CoCr3Te8 [C2/m]; r2SCAN+rVV10; largest atomic moment 3.01 μB; magnetisation 0.00 T; size of the spin polarisation at Fermi level 0.00 %; lead of parallel spins over the best other order -10 meV per magnetic atom
β-potassium bismuth sulfide; r2SCAN; magnetic moment 0.00 μB per atom
potassium fluorohafnate [C2/c], (021) slab; the study of adsorption in HSE06 (starting from r2SCAN+rVV10's structures); adsorption energy of H by HSE06 2.69 eV
TiSnO₄ [Cmmm]; HSE06 with spin-orbit coupling where it matters, over all directions; electron effective mass 0.71 electron masses
Y₃Zr₂Sb₃ [P6₃/mcm], (112̄2) slab; r2SCAN+rVV10; surface energy 1.43 J/m²
BaSrHfSnO6 [F-43m]; HSE06; volume 13.9 Å³ per atom
Ca₄Al₂Si₂O₁₁ [C2], neutral vacancy on the oxygen sublattice; PBE0; change of the net moment by a vacancy 0.00 μB
Ga₄GeS₄ [Pa3̄]; r2SCAN (remark: no self-trapped carrier was found); hole self-trapping energy 0.00 eV